We ran GGA-PBEsol on Hf2N (P42/mnm) (+2.4% biaxial strain in the (001) plane) and found that its near-Fermi-level density of states (DOS, window half-width ≈ 0.2 eV) is 0.430 states/eV per atom, its strain energy per atom is 22.64 meV per atom and its avg. in-plane stress (+ = tension) is 9.653 GPa.
When L1₁-ordered CuPt is calculated with GGA-PBE, the near-Fermi-level density of states (DOS, window half-width ≈ 0.2 eV) is 0.439 states/eV per atom and the ⟨vF⟩ is 7.315 10⁵ m/s.
When δ-tungsten carbide (on the lattice of WN) is calculated with PBE+SOC, the near-Fermi-level density of states (DOS, window half-width ≈ 0.2 eV) is 0.134 states/eV per atom.
We ran GGA-PBEsol on O₆RuSr₂Zr (C2/m) (+2% uniaxial strain along [100]) and found that its near-Fermi-level density of states (DOS, window half-width ≈ 0.2 eV) is 0.278 states/eV per atom, its spin polarization P close to the Fermi level is -95.24 % and its maximum local spin moment is 1.339 μB.
We ran LDA on Ag2CuSn (Pmm2) (-1% biaxial strain in the (001) plane) (remark: doubtful: the k-mesh, or the interpolation on it, may be too coarse) and found that its near-Fermi-level density of states (DOS, window half-width ≈ 0.2 eV) is 0.295 states/eV per atom.
We ran BLYP on Al₄Ba (I4/mmm) (+1.5% uniaxial strain along [001], other dimensions held) and found that its near-Fermi-level density of states (DOS, window half-width ≈ 0.2 eV) is 0.280 states/eV per atom, its strain energy per atom is 1.644 meV per atom and its tension-positive uniaxial stress is 1.327 GPa.
We ran AM05 on FeCoNi2 (P-3m1) and found that its near-Fermi-level density of states (DOS, window half-width ≈ 0.2 eV) is 1.024 states/eV per atom, its ⟨vF⟩ is 2.956 10⁵ m/s, its spin polarization P close to the Fermi level is -62.77 % and its maximum local spin moment is 2.410 μB.
We ran GGA-PBEsol on CoGePtSi (P4mm) and found that its near-Fermi-level density of states (DOS, window half-width ≈ 0.2 eV) is 0.671 states/eV per atom and its ⟨vF⟩ is 2.860 10⁵ m/s.